Computed values

Within PET-MAD-S 1.6+D3(BJ) (machine-learned potential), Zr4N4At3I in Fmm2 is found to have a bulk modulus B of 39 GPa.
Within r2SCAN+rVV10, a S substitutional on Si (11-fold site) in triclinic Fe₃Al₂Si₃ in P1̄ (1 in 12) is found to have a calculated HOMO-LUMO gap of 0.076 eV.
Within PBEsol, Co substituting for Ge in α-PbO2-type GeO2 in Pbcn (1 in 8) (remark: doubtful) is found to have a substitution energy E_sub of 2.74 eV.
Within HSE06, a neutral vacant O site (next to 2 Ru and 1 W) in orthorhombic RuWO₅ in Pmma (28-atom cell, from the pure elements) (remark: doubtful: it includes the strain energy of another functional's geometry) is found to have an E_f of 3.23 eV.